Simulation summary

formula  space group  system  functional  result  lab value
AlN  #136  -3% axial strain in the [110] direction  HSE06 hybrid DFT  calculated band gap 5.26 eV  unstrained AlN (2H, P63mc): band gap 6.2 eV (direct)
MgS  #136  ε_biax = +2% in the (110) plane  DFT (PBEsol)  lowest optical phonon at the zone centre (negative if imaginary) 47.27 cm⁻¹; mean lattice thermal conductivity at 300 K 16.48 W/(m K); lattice thermal conductivity across the c axis at 300 K 14.42 W/(m K); lattice thermal conductivity along the c axis at 300 K 20.61 W/(m K); mean lattice thermal conductivity at 300 K with a single isotope of each element 16.97 W/(m K)  -
In3AlAs3N  R3m  -  DFT (PBEsol)  volume 23.3 Å³ per atom  -
SiF₄  #217  pressure: 8 GPa  HSE06+D3  calculated smallest direct gap 11.28 eV  -
CuIr₃  #65  -1.2% axial strain in the [100] direction  PET-OMat-S (machine-learned potential)  volume 14.0 Å³ per atom  -
CaZn₄SeTe₄  #44  -  TASK  hole mass (harmonic mean over directions) 0.661 m_e  -
In₂Al₅As₅P₂  #160  -  DFT (PBEsol)  elastic constant C13 38.46 GPa; elastic constant C33 137.2 GPa; elastic constant C44 31.89 GPa; Poisson's ratio (Hill average) 0.278; Vickers hardness (empirical estimate) 5.522 GPa; longitudinal speed of sound in a polycrystal 5.430 km/s  -
WVN  #10  -  HISS  calculated band gap 0.00 eV  -